Calculated properties

rhombohedral InCu<sub>3</sub>O<sub>2</sub>(0001) (space group R-3m, No. 166), 6.5 Å thick / WC / surface energy per unit area: 0.16 J m⁻²
monoclinic Ga<sub>5</sub>AsSb<sub>4</sub>(010) (space group Cm, No. 8), 6.4 Å thick / DFT (PBEsol) / surface energy per unit area: 0.59 J m⁻²
rhombohedral copper chromium diselenide(11-20) (space group R3m, No. 160), 3.7 Å thick / PET-OMat-S (machine-learned potential) / surface energy per unit area: 0.34 J m⁻²
tetragonal TiNbO<sub>4</sub>(100) (space group I-4m2, No. 119), 5.9 Å thick / DFT (PBEsol) / surface energy per unit area: 0.80 J m⁻²
trigonal Ga<sub>3</sub>P<sub>2</sub>As(11-20) (space group P3m1, No. 156), 5.9 Å thick / vdW-DF-cx (remark: doubtful: it includes the strain energy of another functional's geometry) / surface energy per unit area: 0.93 J m⁻²
monoclinic molybdenum tetraphosphide(001) (space group C2/c, No. 15), 8.1 Å thick / DFT (PBE) (remark: doubtful: it includes the strain energy of another functional's geometry) / surface energy per unit area: 1.03 J m⁻²
orthorhombic In<sub>3</sub>NAs<sub>2</sub>(100) (space group Imm2, No. 44), 8.0 Å thick / PBE+D3(BJ) (remark: doubtful: it includes the strain energy of another functional's geometry) / surface energy per unit area: 0.69 J m⁻²
TiPtSiGe (space group Pmn21), (100) surface, 5.5 Å film / r2SCAN meta-GGA (remark: doubtful: it includes the strain energy of another functional's geometry) / surface energy per unit area: 1.66 J m⁻²
tetragonal HfPdBi(110) (space group I4mm, No. 107), 9.6 Å thick / DFT (PBE) / surface energy per unit area: 0.96 J m⁻²
orthorhombic Mg<sub>3</sub>Zn<sub>2</sub>O<sub>5</sub>(010) (space group Immm, No. 71), 8.5 Å thick / DFT-LDA (remark: doubtful: the cell isn't fully relaxed) / surface energy per unit area: 1.10 J m⁻²
FeNiB2 (space group Pmn21), (010) surface, 15.6 Å film / r2SCAN meta-GGA (remark: doubtful) / surface energy per unit area: 2.64 J m⁻²
Ga4AlP4As (space group Imm2), (100) surface, 5.8 Å film / MS2 (remark: doubtful: it includes the strain energy of another functional's geometry) / surface energy per unit area: 0.94 J m⁻²
hcp lead(0001) (space group P6<sub>3</sub>/mmc, No. 194), 8.9 Å thick / DFT (PBE) / surface energy per unit area: 0.37 J m⁻² [observed: Pb (Fm-3m): mean surface energy 0.56 J/m² (generally measured just below melting point)]
monoclinic MgZnO<sub>2</sub>(010) (space group C2/m, No. 12), 4.5 Å thick / SevenNet-0 (machine-learned potential) / surface energy per unit area: 1.91 J m⁻²
CoNi2Si6 (space group I4/mmm), (100) surface, 7.6 Å film / DFT (PBEsol) / surface energy per unit area: 1.62 J m⁻²
trigonal Hf<sub>2</sub>P<sub>2</sub>S(11-20) (space group P-3m1, No. 164), 3.8 Å thick / DFT (PBEsol) / surface energy per unit area: 0.72 J m⁻²